DFT results

[HSE06 ΔSCF] Al2O3-on-Al0.25Ga0.75N heterostructure with (0001) substrate orientation, O atom (bonded to 2 Al at 1.84 to 1.87 Å and 1 Ga at 1.85 Å; 3.0 Å from the defect's centre; 0.8 Å into the amorphous Al2O3 from the interface at the Ga face (0001) of Al0.25Ga0.75N) at a Ga dangling bond (backed by three N) with added OH (charge 0; 0.3 Å into the amorphous Al2O3 from the interface at the Ga face (0001) of Al0.25Ga0.75N) in a stack (remark: atoms' shifts narrowly missed their lab check; one small model of the interface; the glass has partly ordered): core-level O 1s binding-energy shift (relative to the same atom without the defect) = -0.35 eV
[RPBE ΔSCF on r²SCAN+rVV10 geometries] 0.5 ML O(3-fold hollow)/Mo(110)-(2×1), O atom (in C4H10O3P; bonded to P, and to 2 Mo of the surface) of reacted BuPO3H2 (split into C4H10O3P (on Mo) and H (on O)), at a coverage of 0.55/nm² (remark: not checked against measurements; other products may be lower): core-level O 1s binding-energy shift (relative to O bonded to P in gaseous BuPO3H2, after adding the adsorbate-free surface's work function) = 0.01 eV
[HSE06 ΔSCF on r²SCAN geometries] amorphous gallium-zinc oxide (1:1 Ga:Zn), hydroxyl's O at interstitial H (charge -1; with two electrons trapped on metals) (remark: a learned potential made the glass; without the cell's charged background, about 0.2 eV higher per unit of positive charge; some sites may ionize in a larger cell; most sites include a lasting rearrangement of the glass): core-level O 1s binding-energy shift (relative to its element's mean in the defect-free film, mean over the 6 sites where it's bonded to 3 Zn) = 0.60 eV
[HSE06 ΔSCF on r²SCAN geometries] amorphous gallium-zinc oxide (1:5 Ga:Zn), O atom (neighbours Zn at 1.93 Å (which has 3 O), Zn at 1.97 Å (4 O), Zn at 2.01 Å (4 O), Zn at 2.02 Å (4 O); 2.79 Å from the defect) at an O vacancy (charge 0; the missing O was bonded to 5 Zn; nearest metals Zn at 1.9 Å, Zn at 2.0 Å, Zn at 2.1 Å, Zn at 2.4 Å and Zn at 2.6 Å) (remark: not checked against measurements; a learned potential made the glass): core-level O 1s binding-energy shift (relative to its element's mean in the defect-free film) = -0.04 eV
[RPBE ΔSCF on r²SCAN+rVV10 geometries] clean (110) surface of tantalum, O atom (bonded to C, and to 2 Ta of the surface) of intact adsorbed hexafluoroacetylacetone (enol), at a coverage of 0.81/nm² (remark: not checked against measurements): core-level O 1s binding-energy shift (relative to O bonded to C in gaseous Hhfac, after adding the adsorbate-free surface's work function) = -2.14 eV
[LAK ΔSCF on r²SCAN geometries] amorphous In-Ga-Zn oxide (In:Ga:Zn = 2:3:1), O atom (neighbours Zn at 1.89 Å (which has 4 O), In at 2.04 Å (4 O), In at 2.20 Å (6 O)), defect-free, quenched sample 3 (remark: not checked against measurements; a learned potential made the glass): core-level O 1s binding-energy shift (relative to its element's mean in the defect-free film) = -0.84 eV
[HSE06 ΔSCF] a-Al2O3/a-InGaZn4O7 stack, O atom (bonded to 3 Al at 1.80 to 1.83 Å; 4.6 Å from the defect's centre; 0.2 Å into the amorphous Al2O3 from the interface) at an O vacancy (charge 0; 2.2 Å into the amorphous InGaZn4O7 from the interface) in a stack (remark: atoms' shifts narrowly missed their lab check; one small model of the interface): core-level O 1s binding-energy shift (relative to the same atom without the defect) = -0.03 eV
[PBEsol ΔSCF on HSE06 geometries] atomistic model 3 of SiO2 on the basal planes of 4H-SiC, O atom (bonded to 2 Si at 1.64 to 1.66 Å with an angle of 135°; 2.6 Å from the defect's centre; 1.7 Å into the amorphous SiO2 from the interface at the C face (000-1) of 4H-SiC) at an O vacancy (charge 0; 1.7 Å into the amorphous SiO2 from the interface at the C face (000-1) of 4H-SiC) in a stack (remark: atoms' shifts narrowly missed their lab check; one small model of the interface): core-level O 1s binding-energy shift (relative to the same atom without the defect) = -0.32 eV, initial-state part of the O 1s shift (relative to the same atom without the defect) = -0.12 eV, final-state (screening) part of the O 1s shift (relative to the same atom without the defect) = -0.20 eV